compound & space group & method & result \\
\hline
Nb₉Ni₂S₆ & P-62m, no. 189 & r2SCAN meta-GGA & average imaginary part of the interband relative permittivity (800–2500 nm) 30 \\
ScZr2Pd & I4/mmm & r2SCAN meta-GGA & shear modulus of elasticity 43.6 GPa; tensile modulus 114 GPa; Poisson ratio 0.31; density ρ 6.72 g/cm^3; bulk modulus (K) 99.9 GPa; universal elastic anisotropy index 0.33 \\
AmFeCuBaO₅ & P4mm, no. 99 & r2SCAN+U & total magnetic moment per atom 0.00 μ_B/atom \\
Al₃Ta₅ & Cmmm, no. 65 & r2SCAN meta-GGA & imaginary part of the dielectric constant due to interband transitions at 0.5 eV 58; imaginary part of the dielectric constant due to interband transitions at 0.75 eV 48; imaginary part of the dielectric constant due to interband transitions at 1 eV 39; imaginary part of the dielectric constant due to interband transitions at 1.25 eV 32; imaginary part of the dielectric constant due to interband transitions at 1.5 eV 29; imaginary part of the dielectric constant due to interband transitions at 2 eV 25 \\
Sc8Co2In & Imm2 & r2SCAN meta-GGA & stiffness matrix element C44 32.3 GPa; stiffness matrix element C55 44.1 GPa; stiffness matrix element C66 44.2 GPa \\
V₃MnS₈ & P6₃mc, no. 186 & r2SCAN meta-GGA & total magnetic moment per atom 0.50 μ_B/atom \\
IrTi₄C₂ & Cmcm, no. 63 & r2SCAN meta-GGA & absorption cross section per unit volume of a small sphere in water from 400 to 700 nm 12 μm²/μm³; absorption cross section per unit volume of a small sphere in water from 700 to 1350 nm 4.4 μm²/μm³ \\
VUCr₂O₈ & Cmmm, no. 65 & r2SCAN+U & a-axis electron effective mass 1.1 m₀; effective mass of electrons along the crystallographic b axis 1.6 m₀; me* along c 4.7 m₀ \\
Ti₂RhSe₄ & C2/m, no. 12 & r2SCAN meta-GGA & average net Bader charge per Rh atom 0.22 e; average net Bader charge per Ti atom 1.60 e; average net Bader charge per Se atom -0.85 e \\
GaCu₂Pt₅Y₂ & P4/mbm, no. 127 & r2SCAN meta-GGA & minimum platinum–copper bond distance d_min 2.50 Å; minimum yttrium–copper bond distance d_min 2.66 Å; minimum platinum–gallium bond distance d_min 2.76 Å \\
CuMg3O4 & Pm-3m & HSE06 hybrid DFT & me* (DOS) 1.3 m₀; 300 K effective density of conduction-band states NC 3.8e+19 per cm³; mh 0.76 m₀; hole DOS mass mdh 1.9 m₀; valence band effective density of states Nv at 300 K 6.5e+19 per cm³ \\
ZrNiAl4 & Cmcm & r2SCAN meta-GGA & minimum nickel–aluminum bond distance d_min 2.28 Å; nearest-neighbour Al–Al distance 2.58 Å; minimum zirconium–aluminum bond distance d_min 2.84 Å \\
CoMnTiHf & F-43m, no. 216 & r2SCAN meta-GGA & heat of formation -0.20 eV/atom \\
BiGa₄Au₃Sr₂ & P-4m2, no. 115 & r2SCAN meta-GGA & V/N 22.8 Å³/atom \\
CrMnYO₆ & P-31c, no. 163 & r2SCAN + spin-orbit coupling & manganese orbital moment m_orb for S ∥ c -0.015 μ_B; chromium orbital moment m_orb for S ∥ c -0.014 μ_B; Mn orbital moment for magnetization along [1 −1 0] -0.018 μ_B; Cr orbital moment for magnetization along [1 −1 0] -0.036 μ_B \\
C10H12BN3O2 & Pc & r2SCAN+rVV10 & electron occupation of the 2p subshell per oxygen atom 4.8; centroid of the occupied O 2p PDOS (E_VBM = 0) -3.35 eV; electron occupation of the 2p subshell per nitrogen atom 3.5; centroid of the occupied N 2p PDOS (E_VBM = 0) -5.30 eV \\